LuSF (space group R-3m) by r2SCAN => mean Lu on-site force constant 163 N/m, mean S on-site force constant 122 N/m, mean F on-site force constant 121 N/m
RbHSeO$_{4}$ (space group P2$_{1}$2$_{1}$2$_{1}$, no. 19) by r2SCAN => mean Rb on-site force constant 33 N/m, mean H on-site force constant 187 N/m, mean Se on-site force constant 959 N/m, mean O on-site force constant 292 N/m
AgI-IV by r²SCAN+rVV10 => mean Ag on-site force constant 33 N/m, mean I on-site force constant 61 N/m
ZrS$_{2}$ (space group P6$_{3}$mc, no. 186) by r²SCAN+rVV10 => mean Zr on-site force constant 170 N/m, mean S on-site force constant 127 N/m
Mg2MnAsO6 (space group P1) by r²SCAN+U => mean Mg on-site force constant 184 N/m, mean Mn on-site force constant 303 N/m, mean As on-site force constant 514 N/m, mean O on-site force constant 235 N/m
SrCaSi (space group Pnma, no. 62) by r2SCAN => mean Sr on-site force constant 51 N/m, mean Ca on-site force constant 71 N/m, mean Si on-site force constant 68 N/m
VFeSb (space group F-43m) by r2SCAN => mean V on-site force constant 131 N/m, mean Fe on-site force constant 185 N/m, mean Sb on-site force constant 200 N/m
PbThI6 (space group P-31c) by r²SCAN+rVV10 => mean Pb on-site force constant 50 N/m, mean Th on-site force constant 152 N/m, mean I on-site force constant 46 N/m